r2SCAN meta-GGA predicts that Hf2ZrNi4As4 (Pm) has a ⟨V_Bader⟩(Hf) of 13.5 Å^3, a ⟨V_Bader⟩(Zr) of 13.7 Å^3, a ⟨V_Bader⟩(Ni) of 13.0 Å^3 and a ⟨V_Bader⟩(As) of 20.6 Å^3.